r²SCAN molecular dynamics gives the recoil ejection of HfF from the surface of hydroxylated monoclinic HfO2(001), with 7.6 bridging OH per nm², then modified (OH replaced by F: 5.7 per nm²) (kick along the outward normal to the group HfF as a whole with ligands that it shared with its neighbours, which has 4 Hf-O, 1 Hf-F and 1 F-Hf bonds to the surface and whose Hf lies 1.16 Å below the highest atom, 1.06 nm² cell at 0 K, one trajectory after a recoil of 16.4 eV, the departing fragment being the kicked atoms with any ligands that hung on them, less any that have broken away) (remark: may be off, as the trajectory didn't conserve energy well) a magnetic moment within the departing fragment's atomic spheres (at 161.8 fs) of 0.00 μB and a magnetic moment within the departing fragment's atomic spheres (at 223.3 fs) of 0.00 μB.